crystal & symmetry & theory & electronic contribution to the relative permittivity at the HSE06 level \\
\hline
NaBeP & P4/nmm, no. 129 & HSE06, on the structure from r2SCAN+rVV10 & 6.60 \\
Hf2SnO6 & Pbcn, no. 60 & HSE06, on the structure from r2SCAN & 4.05 \\
CaMg5N4 & P-3m1, no. 164 & HSE06, on the structure from r2SCAN & 4.93 \\
BeSiP2 & I-42d & HSE06, on the structure from r2SCAN & 8.32 \\
Ca2PN3 & Cmce, no. 64 & HSE06, on the structure from r2SCAN & 4.51 \\
T2-MgAl2C2 & - & HSE06, on the structure from HSE06 & 7.12 \\
Mg2SeS & R-3m, no. 166 & HSE06, on the structure from HSEsol & 5.43 \\
Na2Li3(N3)5 & C2/m, no. 12 & HSE06, on the structure from r2SCAN & 2.56 \\
AsCl5 & R3m, no. 160 & HSE06, on the structure from r2SCAN+D4 & 4.48 \\
chalcopyrite-type CuPN2 & - & HSE06, on the structure from r2SCAN & 5.44 \\
LuWN3 & R3c, no. 161 & HSE06, on the structure from r2SCAN+rVV10 & 9.67 \\
TlFeF6 & R-3, no. 148 & HSE06, on the structure from r2SCAN+U & 2.60 \\